Sc2PbN (P63/mmc) was studied in r2SCAN, where its E_form equals -1.33 eV/atom.
Y6N (R-3) was studied in r2SCAN, where its E_form equals -0.52 eV/atom.